## NiCo(TeO3)2 in C2
r2SCAN+U shifted to the HSE06 gap results
refractive index n (λ → ∞): 2.03
clamped-ion dielectric permittivity ε(∞): 4.10
real refractive index (589 nm): 2.08
long-wavelength birefringence: 0.162
Δn at 589 nm: 0.180
Abbe number (ν$_{d}$): 24

## sodium strontium ruthenium oxide (Na$_{3}$Sr$_{2}$RuO$_{6}$) in C2/m
r2SCAN shifted to the HSE06 gap results
refractive index n (λ → ∞): 1.99
clamped-ion dielectric permittivity ε(∞): 3.94
real refractive index (589 nm): 2.08
long-wavelength birefringence: 0.054
Δn at 589 nm: 0.060
Abbe number (ν$_{d}$): 12

## indium vanadium oxide (InVO$_{4}$) in C2/m
r2SCAN shifted to the HSE06 gap results
refractive index n (λ → ∞): 2.20
clamped-ion dielectric permittivity ε(∞): 4.84
real refractive index (589 nm): 2.31
long-wavelength birefringence: 0.239
Δn at 589 nm: 0.333
Abbe number (ν$_{d}$): 13

## nickel vanadium sulfide (Ni$_{3}$V$_{2}$S$_{8}$) in Pbam
r2SCAN shifted to the HSE06 gap results
refractive index n (λ → ∞): 4.01
clamped-ion dielectric permittivity ε(∞): 16.0
real refractive index (589 nm): 3.88
long-wavelength birefringence: 0.299
Δn at 589 nm: 1.358
direct absorption onset at α = 1 μm⁻¹: 0.98 eV

## ordered TlBr$_{0.8}$Cl$_{0.2}$ in Immm
r2SCAN+rVV10 shifted to the HSE06 gap results
refractive index n (λ → ∞): 2.19
clamped-ion dielectric permittivity ε(∞): 4.78
real refractive index (589 nm): 2.31
long-wavelength birefringence: 0.001
Δn at 589 nm: 0.002
Abbe number (ν$_{d}$): 11

## AgNa$_{2}$SbCl$_{6}$ in R3
r2SCAN+rVV10 shifted to the HSE06 gap results
refractive index n (λ → ∞): 1.98
clamped-ion dielectric permittivity ε(∞): 3.93
real refractive index (589 nm): 2.07
long-wavelength birefringence: 0.010
Δn at 589 nm: 0.014
Abbe number (ν$_{d}$): 14

## Na2DyMoO4(PO4) in Ibca
r2SCAN shifted to the HSE06 gap results
refractive index n (λ → ∞): 1.74
clamped-ion dielectric permittivity ε(∞): 3.02
real refractive index (589 nm): 1.76
long-wavelength birefringence: 0.045
Δn at 589 nm: 0.048
Abbe number (ν$_{d}$): 39

## BaGePoO$_{6}$ in P$\bar{6}$c2
r2SCAN shifted to the HSE06 gap results
refractive index n (λ → ∞): 1.95
clamped-ion dielectric permittivity ε(∞): 3.79
real refractive index (589 nm): 2.01
long-wavelength birefringence: 0.102
Δn at 589 nm: 0.129
Abbe number (ν$_{d}$): 17

## rubidium copper magnesium bromide (Rb$_{3}$CuMg$_{2}$Br$_{9}$) in C2/m
r2SCAN+rVV10 shifted to the HSE06 gap results
refractive index n (λ → ∞): 1.97
clamped-ion dielectric permittivity ε(∞): 3.88
real refractive index (589 nm): 2.13
long-wavelength birefringence: 0.106
Δn at 589 nm: 0.781
direct absorption onset at α = 1 μm⁻¹: 1.55 eV

## CsRb5Br6 in C2/m
r2SCAN+rVV10 shifted to the HSE06 gap results
refractive index n (λ → ∞): 1.60
clamped-ion dielectric permittivity ε(∞): 2.57
real refractive index (589 nm): 1.63
long-wavelength birefringence: 0.000
Δn at 589 nm: 0.000
Abbe number (ν$_{d}$): 38

## Te$_{6}$O$_{11}$Br$_{2}$ in Cmcm
r2SCAN+rVV10 shifted to the HSE06 gap results
refractive index n (λ → ∞): 2.28
clamped-ion dielectric permittivity ε(∞): 5.22
real refractive index (589 nm): 2.39
long-wavelength birefringence: 0.084
Δn at 589 nm: 0.102
Abbe number (ν$_{d}$): 16

## lithium lanthanum neptunium selenide (Li$_{3}$La$_{2}$NpSe$_{6}$) in C2/m
r2SCAN+rVV10 shifted to the HSE06 gap results
refractive index n (λ → ∞): 2.51
clamped-ion dielectric permittivity ε(∞): 6.28
real refractive index (589 nm): 2.86
long-wavelength birefringence: 0.187
Δn at 589 nm: 0.476
direct absorption onset at α = 1 μm⁻¹: 2.10 eV